Task: estimate the the study of adsorption in HSE06 (starting from r2SCAN's structures) result for the (10-14) surface of MgCdO2 (R-3m).
Answer: HSE06 ΔE_ads(F) 1.79 eV

Task: estimate the the study of adsorption in HSE06 (starting from r2SCAN's structures) result for the (210) face of La2Zr2O7 (lanthanum zirconate) (No. 227).
Answer: HSE06 ΔE_ads(F) -0.56 eV

Q: What does the study of adsorption in HSE06 (starting from r2SCAN's structures) give for the (100) face of Ruddlesden-Popper Sr3Hf2O7 (No. 36)?
A: The HSE06 ΔE_ads(F) is 0.75 eV.

Q: What does the study of adsorption in HSE06 (starting from r2SCAN's structures) give for the (001) face of Sr3Al2O6 (tristrontium aluminate) (No. 139)?
A: The HSE06 ΔE_ads(F) is 1.51 eV.